1. monoclinic SrRh2Bi2(010) surface in #11, 9.5 Å thick film: MS0 density of states within about 0.2 eV of the Fermi level 0.647 states/eV per atom
2. MgZn4S3Te2 in R3m, (11-20) surface, 4.0 Å film: HSE03 calculated band gap 3.59 eV
3. orthorhombic TaW3S4Se4 in #44, neutral tantalum interstitial (Ta_i), supercell size: 24 atoms, reference: pure elements: HSE06+D3(BJ) (remark: doubtful: it includes the strain energy of another functional's geometry) formation energy 0.62 eV
4. tetragonal CoNi2Zn in #139: MACE-MPA-0 (machine-learned potential) bulk modulus 173 GPa
5. cubic RuPdGaAl in #216: vdW-DF2 formation energy -0.46 eV per atom
6. orthorhombic calcium titanate, substitutional lutetium impurity at the calcium site (LuCa), sublattice concentration 1/8: optB88-vdW (remark: doubtful: it includes the strain energy of another functional's geometry) substitution energy -0.47 eV
7. orthorhombic Si2GeSn in #42, substitutional boron impurity at the silicon site (BSi), sublattice concentration 1/16: r²SCAN+rVV10 calculated gap between filled and empty levels 0.000 eV
8. tetragonal InAl4N4Sb in #82: mBEEF hole mass (harmonic mean over directions) 1.622 m_e
9. CdSbSe2I in C2/m, (110) surface, 7.9 Å film: MGGAC ionization energy 6.68 eV
10. rhombohedral Ba2PtSi(11-20) surface in #160, 4.3 Å thick film: r²SCAN+SOC (remark: doubtful: it includes the strain energy of another functional's geometry) surface energy 0.54 J/m²
11. VCdI4, neutral Cd vacancy in a sheet, 36-atom cell, from the pure elements: r²SCAN+D3(BJ)-ATM (remark: doubtful: it includes the strain energy of another functional's geometry) formation energy 1.96 eV
12. tetragonal RhCu4Zn5(110) surface in #123, 4.2 Å thick film: r²SCAN+SOC (remark: doubtful) density of states within about 0.2 eV of the Fermi level 0.431 states/eV per atom